PrFeGe2O7 (P21/c); r2SCAN+U; shortest Ge–O distance: 1.71 Å; shortest Fe–O distance: 1.90 Å; shortest Pr–O distance: 2.39 Å
half-Heusler TiPdSn (#216); r2SCAN; shortest Pd–Sn distance: 2.67 Å; shortest Ti–Pd distance: 2.67 Å
Gd4ON3 (#65); r2SCAN; shortest Gd–N distance: 2.45 Å; shortest Gd–O distance: 2.49 Å
CsRb2Br3 (#71); r2SCAN+rVV10; shortest Rb–Br distance: 3.41 Å; shortest Cs–Br distance: 3.50 Å
RuZnSb6 (C2/m); r2SCAN+rVV10; shortest Ru–Sb distance: 2.61 Å; shortest Zn–Sb distance: 2.73 Å
IrCu7 (#225); r2SCAN; NN Cu–Cu separation: 2.56 Å; shortest Ir–Cu distance: 2.56 Å
La4ZnAl3 (#166); r2SCAN; shortest La–Zn distance: 3.25 Å; shortest La–Al distance: 3.26 Å
PbBiO2I (#63); r2SCAN; shortest Bi–O distance: 2.25 Å; shortest Pb–O distance: 2.47 Å; shortest Pb–I distance: 3.55 Å
LiBiIn2O6 (R3); r2SCAN; shortest Li–O distance: 2.06 Å; shortest Bi–O distance: 2.08 Å; shortest In–O distance: 2.12 Å
VPd7 (#139); r2SCAN; NN Pd–Pd separation: 2.70 Å; shortest V–Pd distance: 2.70 Å
Rb6CuF12 (R-3); r2SCAN; shortest Cu–F distance: 1.91 Å; NN F–F separation: 1.97 Å; shortest Rb–F distance: 2.75 Å
K3Ca2RhO6 (#12); r2SCAN; shortest Rh–O distance: 1.96 Å; shortest Ca–O distance: 2.33 Å; shortest K–O distance: 2.63 Å
AuO (I41/a); r2SCAN; shortest Au–O distance: 2.02 Å
La4CoInTe (#63); r2SCAN; shortest La–Co distance: 2.50 Å; shortest La–In distance: 3.25 Å; shortest La–Te distance: 3.36 Å
K2RuTe3O12 (#166); r2SCAN; shortest Te–O distance: 1.89 Å; shortest Ru–O distance: 1.97 Å; shortest K–O distance: 2.96 Å
antiperovskite Li3HSe; r2SCAN; shortest Li–H distance: 1.97 Å; shortest Li–Se distance: 2.78 Å
RbLaSiS4 (#62); r2SCAN+rVV10; shortest Si–S distance: 2.10 Å; shortest La–S distance: 2.90 Å; shortest Rb–S distance: 3.36 Å
Ca2MgAg3Sn4 (#115); r2SCAN; shortest Ag–Sn distance: 2.67 Å; shortest Mg–Sn distance: 2.85 Å; shortest Ca–Sn distance: 3.39 Å
Li2Mg2NiPtSn2 (#115); r2SCAN; shortest Li–Sn distance: 2.70 Å; shortest Ni–Sn distance: 2.70 Å; shortest Li–Mg distance: 2.75 Å; shortest Mg–Pt distance: 2.75 Å
Fr2NaPuCl6 (#225); r2SCAN+rVV10; shortest Pu–Cl distance: 2.70 Å; shortest Na–Cl distance: 2.71 Å; shortest Fr–Cl distance: 3.83 Å
LaMgPd4Al2 (#166); r2SCAN; shortest Mg–Pd distance: 2.56 Å; shortest Pd–Al distance: 2.60 Å; shortest La–Pd distance: 3.12 Å
HfZr2Ni3PdAs4 (#6); r2SCAN; shortest Ni–As distance: 2.34 Å; shortest Pd–As distance: 2.50 Å; shortest Hf–As distance: 2.60 Å; shortest Zr–As distance: 2.73 Å
NbMnRuAl (#216); r2SCAN; shortest Mn–Al distance: 2.68 Å; shortest Nb–Mn distance: 2.68 Å; shortest Nb–Ru distance: 2.68 Å
Rh2NbGa (#139); r2SCAN; shortest Rh–Ga distance: 2.72 Å; shortest Rh–Nb distance: 2.72 Å